Calculated properties

DFT-LDA predicts that a neutral Sb$_\text{Al}$ center in InAlAsSb (space group P3m1, trigonal) (36 atoms per supercell, pure elements as reference) has a formation energy of 1.42 eV.
PET-OMat-S+D3(BJ) (machine-learned potential) gives a neutral In$_\text{Ga}$ center (site 1 of 3) in InGa$_3$Se$_4$ (space group P3m1, trigonal) (32 atoms per supercell, pure elements as reference) a formation energy of 0.14 eV.
r2SCAN+rVV10 predicts that a neutral V$_\text{S}$ center (site 1 of 6) in Cd$_5$HgS$_6$ (space group P3m1, trigonal) (36 atoms per supercell, pure elements as reference) (remark: doubtful: it includes the strain energy of another functional's geometry) has a formation energy of 2.96 eV.
GGA-PBE gives a neutral H$_\text{i}$ center in cubic spinel CdIn$_2$O$_4$ (28 atoms per supercell, pure elements as reference) a formation energy of 0.51 eV.
SevenNet-0 (machine-learned potential) gives a neutral V$_\text{Lu}$ center in YLu$_2$F$_9$ (space group P$\bar{3}$m1, trigonal) (36 atoms per supercell, pure elements as reference) a formation energy of 17.30 eV.
r²SCAN gives a neutral W-on-Si antisite (next to 3 Mo, 5 Si and 2 W) in W2MoSi6 (space group C222) (36-atom cell, from the pure elements) a formation energy of 3.31 eV.
PBE+D3(BJ) gives a neutral Se$_\text{Te}$ center in PtSeTe (space group P3m1, trigonal) (27 atoms per supercell, pure elements as reference) a formation energy of 0.10 eV.
r²SCAN predicts that a neutral V$_\text{Co}$ center in CoSbS (space group P2$_1$3, cubic) (24 atoms per supercell, pure elements as reference) has a formation energy of 2.42 eV.
MACE-MPA-0 (machine-learned potential) predicts that a neutral V$_\text{S}$ center (site 2 of 3) in Zn$_4$S$_3$Se (space group P3m1, trigonal) (32 atoms per supercell, pure elements as reference) has a formation energy of 3.83 eV.
PET-OMat-S (machine-learned potential) gives a neutral Sb vacancy in Hf6NiSb2 (space group P31m) (27-atom cell, from the pure elements) a formation energy of 3.34 eV.
r²SCAN predicts that a neutral Al$_\text{Y}$ center in LaYAl$_2$O$_6$ (space group Imm2, orthorhombic) (40 atoms per supercell, pure elements as reference) has a formation energy of 4.41 eV.
MACE-MPA-0 (machine-learned potential) gives a neutral V$_\text{Si}$ center (site 2 of 4) in Ge$_3$Si$_2$ (space group Cm, monoclinic) (supercell of 30 atoms, under silicon-rich conditions) a formation energy of 2.12 eV.